clean Ir(111) surface, surface Ir atom (bonded to 9 Ir, and to Zn of the adsorbate; level with the adsorbate-free surface's top heavy atom; one of 3 alike) beside reacted ZnMe2 (split into CH3Zn (on Ir) and CH3 (on Ir)), coverage 0.98 per nm² | PBEsol ΔSCF on r2SCAN+rVV10 geometries (remark: its lab check passed, but had no case like this; other products may be lower) | Fermi-referenced Ir 4f7/2 XPS binding energy calibrated to a single measured peak: 60.31 eV | Ir 4f7/2 relative binding energy (substrate line set to zero): -0.49 eV